Calculated properties

hexafluorobutadiene adsorbed on α-quartz SiO2(0001) with 9.7 geminal silanols per nm², intact molecule, surface coverage 0.70 nm^-2; RPBE-D3//r2SCAN+rVV10 (remark: the same calculation in r2SCAN+rVV10 missed its lab check); energy of adsorption, negative when adsorption is favorable -0.27 eV
β-Ga2O3 (C2/m), interstitial Pt; HSE06; shortest Pt–O bond length, q = +4 1.97 angstrom; shortest Pt–O bond length, q = +2 1.96 angstrom; shortest Pt–O bond length, q = 0 1.96 angstrom
surface reaction SiF2_ads → SiF_ads + F_ads on Mo(110) with 10.7 × 10¹⁴ cm⁻² of preadsorbed O, in-plane cell area 1.12 nm²; rev-vdW-DF2 (remark: this method missed its lab check on clean surfaces' barriers; the layer has a lower arrangement that the search missed; the layer rearranges into a higher form than its reference, and a lower one may exist); reverse reaction barrier with respect to separately adsorbed products 1.09 eV; ΔE_TS relative to the clean surface (gas-phase reference for both) 1.12 eV
amorphous InGaZnO4 (cooled at 3 K/ps), In atom (bonded to 6 O; 2.63 Å from the defect) at interstitial H (charge -1; as a hydroxyl; nearest metals Zn at 2.3 Å, Zn at 2.5 Å, In at 2.6 Å, In at 2.6 Å and Ga at 3.0 Å); r2SCAN (remark: not checked against measurements; a learned potential made the glass; it may ionize in a larger cell; metals trap two of the electrons, and in HSE06 such forms are almost never as stable as charge +1; without the cell's charged background, about 0.2 eV higher per unit of positive charge; with the core hole its sign may differ); initial-state chemical shift of the In 1s binding energy from its mean in the defect-free film 0.36 eV; change in the atom's initial-state In 1s binding energy on introducing the defect 0.20 eV
Al1 Ba1 Ge1 (P-6m2), after r2SCAN structural relaxation; LAK (remark: the lattice has imaginary phonons at 295 K in one or more functionals); product of bulk resistivity and electron mean free path for current along a, with constant mean free path 19.0 ×10⁻¹⁶ Ω m²; resistivity–mean free path product for transport along c, constant-λ approximation 42.2 ×10⁻¹⁶ Ω m²; resistivity-mean free path product ρλ in the constant-λ approximation (from the orientationally averaged conductivity) 23.2 ×10⁻¹⁶ Ω m²
substrate-free Hf0.5Zr0.5O2 film 6 cation layers thick, cut parallel to the (110) plane of the tetragonal P42/nmc crystal, cations ordered in alternating Hf and Zr planes, 1 H2O added to each face of the 26 Å² surface cell, Miller indices for a 3.6 × 3.6 × 5.2 Å cell; one-shot HSE06 on r2SCAN+rVV10 orbitals and geometries (remark: not checked against measurements; it may have no barrier to the lower form; sensitive to the arrangement of H; only metastable; the k-mesh can miss a band edge); mean electron affinity χ of the two faces, referenced to the bulk conduction band minimum 1.87 eV
O⁺ formation from OsO⁺ by Os loss in the gas phase; ωB97M-V//ωB97X-D3(BJ) (remark: not checked against measurements; a ground state's spin is unsure); D(0 K) 9.57 eV
gaseous In(hfac), hfac: hexafluoroacetylacetonato; PBE0-D3(BJ); In-O bond length (central atom to ligand) 2.292 angstrom; intrinsic atomic orbital charge on the central In 0.58 e; QTAIM charge on the central In 0.81 e
pseudomorphic Fe on Pd(110); PBEsol (remark: the same calculation in r2SCAN+rVV10 missed its lab check on wetting); energy change per atom on transferring metal from its unstrained bulk to monolayer 1 (negative when it wets) 0.02 eV; incremental formation energy per atom of layer 2 vs. unstrained bulk metal 0.70 eV; incremental formation energy per atom of layer 3 vs. unstrained bulk metal -0.02 eV; energy per unit area to cover the bare substrate with one monolayer taken from the bulk metal 0.03 J m⁻²; adsorption energy per atom of the first monolayer, free-atom reference (positive = exothermic) 5.63 eV; first-monolayer subsurface energy relative to the surface overlayer, per atom (negative if burial is favoured) -0.22 eV
gaseous WF4Cl2, name: dichlorotetrafluorotungsten; PBE0-D3(BJ)//ωB97X-D3(BJ) (remark: not checked against measurements); IP_vert 12.36 eV; adiabatic ionization energy 11.07 eV; vertical EA 3.32 eV; adiabatic electron affinity (AEA) 3.55 eV; anion VDE 3.94 eV
4H-silicon carbide, carbon self-interstitial, 4H polytype, charge 0, spin 1, about Cs symmetry, nucleus: Si with 4 C at 1.78 to 1.88 Å, 1.78 Å from the atom with the most spin, mean of 2 alike; PBEsol on HSE06 geometries; Voronoi atomic spin population ρ 0.053 electrons
pseudomorphic Al0.25Ga0.75N on GaN(0001), mean line of the regular Ga atoms inside the GaN in a stack; HSE06 ΔSCF (remark: one small model of the interface; the alloy is an ordered stand-in); Ga 2p BE shift with respect to GaCl3 vapour (energy zero: GaN valence band maximum for the solid, vacuum level for the vapour) -11.14 eV
amorphous MoO3, OH coverage 4.1 nm⁻² (native MoOx model), reaction O-H* + HfCp2Cl2 → O-Hf(C5H5)2Cl* + HCl (HfCp2Cl2 = dichlorobis(cyclopentadienyl)hafnium), A = 1.46 nm², P = 10 Pa; transition-state theory on r2SCAN+rVV10 (remark: this method missed its lab check on sticking probabilities; from a constrained structure, not a true saddle; one patch of a glass that a learned potential made; with estimated vibrations); common logarithm of the net per-site reaction rate in s⁻¹ at 150 °C, competition from other reactions ignored 4.1; common logarithm of the net per-site reaction rate in s⁻¹ at 250 °C, competition from other reactions ignored 4.1; common logarithm of the net per-site reaction rate in s⁻¹ at 350 °C, competition from other reactions ignored 4.0; common logarithm of the net per-site reaction rate in s⁻¹ at 450 °C, competition from other reactions ignored 4.0
separation of gas-phase Ni(NH3) into neutral Ni and NH3 fragments; PBE0-D3(BJ)//ωB97X-D3(BJ) (remark: not checked against measurements; a ground state's spin is unsure); BDE at 0 K 0.68 eV
platinum silicide (Pnma), free-standing wire, 0.64 nm across and running along [100],, 12 atoms per unit cell, composition Pt6Si6, T = 300 K, transport along the wire axis; PBEsol on rescaled r2SCAN geometries (remark: not checked against measurements; partly reconstructed from the ideal cut); ballistic conductance G_b with E_F shifted by -0.2 eV 1.52 G₀; ballistic conductance G_b with E_F shifted by -0.1 eV 0.208 G₀; ballistic conductance G_b with E_F shifted by +0.1 eV 0.223 G₀; ballistic conductance G_b with E_F shifted by +0.2 eV 1.68 G₀
diamond-cubic Ge (Fd-3m), interstitial Li; r2SCAN with HSE06 band edges (remark: a lower state may be missing; this method missed its lab check); q_max (stable charge states) 1 e; minimum stable charge state 0.00 e
wurtzite GaN alloyed with Be at 8.33% of the metal sites and O at 8.33% of the non-metal sites, zero stress, one Ga44Be4N44O4 special quasirandom structure (SQS), single-domain; r2SCAN+rVV10 (remark: this method missed its lab check); d33 2.7 pm/V; d31 -0.6 pm/V; d15 -1.3 pm/V; effective thin-film piezoelectric constant d33,f, clamped in plane, along c 2.41 pm/V
surface reaction Al(C2H5)3F_ads → Al(C2H5)3_ads + F_ads on RhAl(110), Al/Rh termination; rev-vdW-DF2; Al–F distance in the transition state, breaking bond 2.76 angstrom; imaginary frequency of the transition state (magnitude, rigid slab) 52 1/cm; net atomic Bader charges summed over the adsorbate in the transition state -0.37 e; E_ZPE(TS) − E_ZPE(IS) 0.00 eV
gas-phase reaction SnMe3(SH) → SnMe3 + SH; a collision-limit estimate on r2SCAN-D4//PBE0-D3(BJ) (remark: not checked against measurements); log10(k∞,max/s⁻¹) at 200 °C -17.4; log10(k∞,max/s⁻¹) at 300 °C -11.4; log10(k∞,max/s⁻¹) at 400 °C -7.1
amorphous phase of In-Ga-Zn-O with 1:2:1 cation stoichiometry, Zn atom (bonded to 4 O; 2.58 Å from the defect) at an O vacancy holding two H (charge +2; as one H on metal and a hydroxyl; the missing O was bonded to 2 In, 1 Ga and 1 Zn; nearest metals Zn at 2.0 Å, Ga at 2.1 Å, In at 2.5 Å, In at 2.9 Å and Ga at 3.2 Å); r2SCAN (remark: such values missed their lab check; a learned potential made the glass); ⁶⁷Zn C_Q -22.0 MHz; EFG tensor asymmetry 0.53
single gas-phase pair of neutral K and Zn atoms, zero of energy at infinitely separated atoms, lowest electronic state obtained; scalar-relativistic r2SCAN (remark: not checked against measurements); interatomic potential at 0.2 Å 10636.8 eV; interatomic potential at 0.25 Å 6526.6 eV; interatomic potential at 0.3 Å 4198.3 eV; interatomic potential at 0.35 Å 2839.9 eV; interatomic potential at 0.4 Å 2013.4 eV; interatomic potential at 0.45 Å 1477.8 eV
o-HfO2 (Pca2₁, polar), (001)-oriented film under -3% epitaxial (biaxial) strain, coherent switching in which polar and spacer layers interchange; r2SCAN (remark: the same calculation in r2SCAN+rVV10 missed its lab check; real films switch at far lower fields); intrinsic coercive field for forward switching, from the steepest slope of the energy path 21.8 MV/cm; backward intrinsic coercive field (maximum-slope estimate from the switching path) 22.1 MV/cm
monoclinic (P21/c) HfO2 with Al on 6.25% and Y on 6.25% of cation sites and compensating vacancies on 3.12% of O sites, fully relaxed Hf28Al2Y2O62 supercell, one special quasi-random structure; r2SCAN+rVV10; average clamped static dielectric constant 16.9; lowest principal clamped static permittivity ε^S 14.7; ε_2^S (static, ε_1^S ≤ ε_2^S ≤ ε_3^S, principal values) 17.6; largest eigenvalue of the static dielectric tensor at fixed strain 18.3
gas-phase reaction InH2Et → InH2 + Et; PBE0-D3(BJ) (remark: not checked against measurements); bond strength as the dissociation enthalpy at T = 298 K 235.2 kJ/mol; reaction entropy at 298 K and 1 bar 165 J/(mol K)